Simulation summary

With DFT-HSE06, we obtain for Ga on In's site next to a vacancy of In in bixbyite In2O3 (space group Ia-3) (on the In site with 6 O neighbours at a mean 2.19 Å and the In site with 6 O neighbours at a mean 2.19 Å, net spin 3 μB at charge +2 and 2 μB at charge +1) (remark: the same atoms are lower as another defect; such values missed their lab check) an energy released on relaxing charge state +2 from the equilibrium geometry of charge state +1 to its own of 0.88 eV, a dimensionless Huang–Rhys coupling constant S for the defect relaxing in charge state +2 from its charge +1 geometry of 28, an effective mode energy in charge state +2, one-dimensional +2/+1 configuration coordinate of 27 meV, an energy released on relaxing charge state +1 from the equilibrium geometry of charge state +2 to its own of 1.08 eV, a dimensionless Huang–Rhys coupling constant S for the defect relaxing in charge state +1 from its charge +2 geometry of 31 and an effective mode energy in charge state +1, one-dimensional +2/+1 configuration coordinate of 31 meV.

Calculations on a C dopant on an Al site (C_{Al}) in wurtzite AlN (net spin moment: 0 μB for charge -1, 1 μB for charge -2, metastable defect configuration for charge -1) with DFT-HSE06 (remark: it has rearranged away from the named sites; one charge is never the lowest (negative U); such values missed their lab check) yield an energy released on relaxing charge state -1 from the equilibrium geometry of charge state -2 to its own of 1.65 eV.

Calculations on a Zn dopant on a Ge site (Zn_{Ge}) in rutile GeO2 (space group P42/mnm, #136) (N↑ − N↓ equivalent to 3 μB at q = +1 and 2 μB at q = 0) with DD-r²SCAN (remark: such values missed their lab check) yield an energy released on relaxing charge state +1 from the equilibrium geometry of charge state 0 to its own of 0.69 eV, a dimensionless Huang–Rhys coupling constant S for the defect relaxing in charge state +1 from its charge 0 geometry of 11, an effective mode energy in charge state +1, one-dimensional +1/0 configuration coordinate of 51 meV, an energy released on relaxing charge state 0 from the equilibrium geometry of charge state +1 to its own of 0.76 eV, a dimensionless Huang–Rhys coupling constant S for the defect relaxing in charge state 0 from its charge +1 geometry of 11 and an effective mode energy in charge state 0, one-dimensional +1/0 configuration coordinate of 56 meV.

With DFT-r2SCAN, we obtain for the P–C complex (P_{C}–C_{i}) in 4H-SiC (at the k site of the C sublattice, magnetization 1 μB (charge state +2) and 0 μB (charge state +1), metastable geometry in charge state +1) (remark: the pair isn't bound at some charges; such values missed their lab check) an energy released on relaxing charge state +2 from the equilibrium geometry of charge state +1 to its own of 0.59 eV, a dimensionless Huang–Rhys coupling constant S for the defect relaxing in charge state +2 from its charge +1 geometry of 13, an effective mode energy in charge state +2, one-dimensional +2/+1 configuration coordinate of 39 meV, an energy released on relaxing charge state +1 from the equilibrium geometry of charge state +2 to its own of 0.45 eV, a dimensionless Huang–Rhys coupling constant S for the defect relaxing in charge state +1 from its charge +2 geometry of 9.0 and an effective mode energy in charge state +1, one-dimensional +2/+1 configuration coordinate of 44 meV.

With DFT-HSE06, we obtain for Ir at a substitutional site (Ir_{C}) in cubic C (space group Fd-3m, #227) (N↑ − N↓ equivalent to 0 μB at q = +1 and 1 μB at q = 0) (remark: such values missed their lab check) an energy released on relaxing charge state +1 from the equilibrium geometry of charge state 0 to its own of 0.32 eV, a dimensionless Huang–Rhys coupling constant S for the defect relaxing in charge state +1 from its charge 0 geometry of 11, an effective mode energy in charge state +1, one-dimensional +1/0 configuration coordinate of 30 meV, an energy released on relaxing charge state 0 from the equilibrium geometry of charge state +1 to its own of 0.29 eV, a dimensionless Huang–Rhys coupling constant S for the defect relaxing in charge state 0 from its charge +1 geometry of 10 and an effective mode energy in charge state 0, one-dimensional +1/0 configuration coordinate of 27 meV.

Calculations on the Ti–vacancy complex (Ti_{Ga}–V_{O}) in beta-Ga2O3 (Ga site with 6 O neighbours at a mean 2.00 Å and O site with 4 Ga neighbours at a mean 2.01 Å, magnetic moment 0 μ_B at q = +3 and 1 μ_B at q = +2) with DD-r²SCAN (remark: one charge is never the lowest (negative U); the pair isn't bound at some charges; such values missed their lab check) yield an energy released on relaxing charge state +3 from the equilibrium geometry of charge state +2 to its own of 1.14 eV, a dimensionless Huang–Rhys coupling constant S for the defect relaxing in charge state +3 from its charge +2 geometry of 20, an effective mode energy in charge state +3, one-dimensional +3/+2 configuration coordinate of 51 meV, an energy released on relaxing charge state +2 from the equilibrium geometry of charge state +3 to its own of 1.18 eV, a dimensionless Huang–Rhys coupling constant S for the defect relaxing in charge state +2 from its charge +3 geometry of 21 and an effective mode energy in charge state +2, one-dimensional +3/+2 configuration coordinate of 50 meV.

Calculations on the O–H complex (O_{N}–H_{i}) in wurtzite GaN (net spin moment: 1 μB for charge +1, 0 μB for charge 0, metastable defect configuration for charge +1) with HISS (remark: one charge is never the lowest (negative U); the pair isn't bound at some charges; such values missed their lab check) yield an energy released on relaxing charge state +1 from the equilibrium geometry of charge state 0 to its own of 1.10 eV, a dimensionless Huang–Rhys coupling constant S for the defect relaxing in charge state +1 from its charge 0 geometry of 25, an effective mode energy in charge state +1, one-dimensional +1/0 configuration coordinate of 40 meV, an energy released on relaxing charge state 0 from the equilibrium geometry of charge state +1 to its own of 1.45 eV, a dimensionless Huang–Rhys coupling constant S for the defect relaxing in charge state 0 from its charge +1 geometry of 28 and an effective mode energy in charge state 0, one-dimensional +1/0 configuration coordinate of 49 meV.

With DD-r²SCAN, we obtain for the O vacancy (V_{O}) in theta-Al2O3 (at the O site with 3 Al neighbors (average distance 1.83 Å), spin moment 0 μB in the +2 charge state and 1 μB in the +1 charge state) (remark: one charge is never the lowest (negative U); such values missed their lab check) an energy released on relaxing charge state +2 from the equilibrium geometry of charge state +1 to its own of 2.57 eV and an energy released on relaxing charge state +1 from the equilibrium geometry of charge state +2 to its own of 2.35 eV.

Calculations on the Be–vacancy complex (Be_{Ga}–V_{As}) in zinc-blende GaAs (N↑ − N↓ equivalent to 0 μB at q = +2 and 1 μB at q = +1) with DFT-HSE06 (remark: one charge is never the lowest (negative U); such values missed their lab check) yield an energy released on relaxing charge state +2 from the equilibrium geometry of charge state +1 to its own of 0.50 eV, a dimensionless Huang–Rhys coupling constant S for the defect relaxing in charge state +2 from its charge +1 geometry of 39, an effective mode energy in charge state +2, one-dimensional +2/+1 configuration coordinate of 12 meV, an energy released on relaxing charge state +1 from the equilibrium geometry of charge state +2 to its own of 0.36 eV, a dimensionless Huang–Rhys coupling constant S for the defect relaxing in charge state +1 from its charge +2 geometry of 31 and an effective mode energy in charge state +1, one-dimensional +2/+1 configuration coordinate of 11 meV.

Calculations on a Ga antisite on the P site (Ga_{P}) in zinc-blende GaP (N↑ − N↓ equivalent to 1 μB at q = -1 and 0 μB at q = -2) with DD-r²SCAN (remark: such values missed their lab check) yield an energy released on relaxing charge state -1 from the equilibrium geometry of charge state -2 to its own of 0.25 eV, a dimensionless Huang–Rhys coupling constant S for the defect relaxing in charge state -1 from its charge -2 geometry of 12, an effective mode energy in charge state -1, one-dimensional -1/-2 configuration coordinate of 20 meV, an energy released on relaxing charge state -2 from the equilibrium geometry of charge state -1 to its own of 0.29 eV, a dimensionless Huang–Rhys coupling constant S for the defect relaxing in charge state -2 from its charge -1 geometry of 12 and an effective mode energy in charge state -2, one-dimensional -1/-2 configuration coordinate of 24 meV.

Calculations on an Ir dopant on a Ti site (Ir_{Ti}) in rutile TiO2 (space group P42/mnm, #136) (N↑ − N↓ equivalent to 0 μB at q = -1 and 1 μB at q = -2) with DD-r²SCAN (remark: depends on the cell's size; from an extrapolated curve; such values missed their lab check) yield an energy released on relaxing charge state -2 from the equilibrium geometry of charge state -1 to its own of 0.69 eV and a dimensionless Huang–Rhys coupling constant S for the defect relaxing in charge state -2 from its charge -1 geometry of 20.

With DFT-HSE06, we obtain for Si on Y's site in cubic Y2O3 (space group Ia-3) (on the Y site with 6 O neighbours at a mean 2.28 Å, net spin 0 μB at charge -1 and 1 μB at charge -2, in a metastable form at charge -1) (remark: it has rearranged away from the named sites; such values missed their lab check) an energy released on relaxing charge state -1 from the equilibrium geometry of charge state -2 to its own of 1.06 eV, a dimensionless Huang–Rhys coupling constant S for the defect relaxing in charge state -1 from its charge -2 geometry of 28, an effective mode energy in charge state -1, one-dimensional -1/-2 configuration coordinate of 32 meV, an energy released on relaxing charge state -2 from the equilibrium geometry of charge state -1 to its own of 1.05 eV, a dimensionless Huang–Rhys coupling constant S for the defect relaxing in charge state -2 from its charge -1 geometry of 27 and an effective mode energy in charge state -2, one-dimensional -1/-2 configuration coordinate of 33 meV.